Computed values

crystal & space group & case & functional & remark & formation energy [eV per atom] & expt. \\
\hline
trigonal As₂B₆N₃P & P31m, no. 157 & - & PBE & - & 0.0 & - \\
cubic intermetallic PdPtCu₆ & Fm3̄m, no. 225 & - & PBE & - & -0.1 & - \\
In3GaSe4 & Cm & sheet, 1 layer & revPBE+D3(BJ) & doubtful: it includes the strain energy of another functional's geometry & -0.4 & - \\
beta-MoNi₄ & - & - & MACE-MPA-0 (machine-learned potential) & - & -0.1 & - \\
rhombohedral Al₄C₃ & - & - & rev-vdW-DF2 & doubtful: it includes the strain energy of another functional's geometry & -0.2 & formation enthalpy -215.8 kJ/mol (298 K) \\
orthorhombic vanadium cobalt silicide VCoSi & Pnma, no. 62 & - & PBE & doubtful: it includes the strain energy of another functional's geometry & -0.6 & - \\
monoclinic Ge₃N₈SiSn₂ & Pm, no. 6 & - & PET-OMat-S (machine-learned potential) & - & -0.1 & - \\
orthorhombic indium telluride In₂Te₅ & Cmc2₁, no. 36 & - & PBEsol+D3 & doubtful: it includes the strain energy of another functional's geometry & -0.2 & In2Te5 (phase not stated): formation enthalpy -175.3 kJ/mol, or -0.2596 eV/atom (298.15 K) \\
orthorhombic Cd₂Se₄TeZn₃ & Imm2, no. 44 & - & PET-MAD-S 1.6 (machine-learned potential) & - & -0.8 & - \\
Bi2InSbTe3Se3 & Cm & sheet, 1 layer & PET-OMat-S+D3(BJ) (machine-learned potential) & - & -0.2 & - \\
2H-NbSe2 & P63/mmc & sheet, 1 layer & LDA & - & -0.8 & - \\
trigonal BGaNSb & P3m1, no. 156 & - & PBEsol & - & 0.1 & - \\
trigonal intermetallic AgPd₂AuSn₂ & P3̄m1, no. 164 & - & PBEsol & - & -0.3 & - \\
trigonal intermetallic Au₂CuSn₃ & P3̄1m, no. 162 & - & PBE & - & -0.1 & - \\
rhombohedral Pd₄S₅Te₃ & R3, no. 146 & - & PW91 & doubtful: it includes the strain energy of another functional's geometry & -0.2 & - \\
orthorhombic Ba₂HfO₉SrTi₂ & Cmmm, no. 65 & - & PBE & - & -3.1 & - \\